Calculated properties

[ωB97M-V/SMD//B3LYP-D4] the first intermediate in the aqueous cleavage of the Mo-N bond of MoO2(OH)-NHMoO2OH (a cluster model of the oxidised surface of a nitride of Mo) by HO2⁻ (keeping its O-O bond), 3 further explicit waters, etchant at 1 mol/L, a path on which the metal first binds the new group; at this point: with the bond whole and a new group other than water on the metal: Wiberg bond index of the Mo–N bond to the leaving group = 0.43, IAO partial charge of the central Mo = 1.80 e, net atomic charge of the leaving N from IAO population analysis = -0.96 e